| compound | system | method | remark | result |
|---|---|---|---|---|
| CH3OH adsorbed on the Mo(110) surface with 2.3 preadsorbed acetylacetonate ligands per nm² | 1.75 nm² cell, acac: acetylacetonate | optB88-vdW//rev-vdW-DF2 | the same calculation in rev-vdW-DF2 missed its lab check on clean surfaces; the layer has a lower arrangement that the search missed | ΔE_ads (negative for stable adsorption) -0.82 eV |
| GaN(0001) with NH2 on three of every four top Ga atoms and NH3 on the fourth, with adsorbed Cl2 | coverage 0.95 per nm², intact | r2SCAN+rVV10 | not checked against measurements; the slab has an unscreened polarization field | binding energy to the surface (negative if bound) -0.61 eV |
| atomic N adsorbed on bare Ru(10-10) | coverage 1.09 per nm² | r2SCAN+rVV10 | this method missed its lab check | binding energy to the surface (negative if bound) -5.64 eV; E_ad referenced to 0.5 N2 -0.85 eV |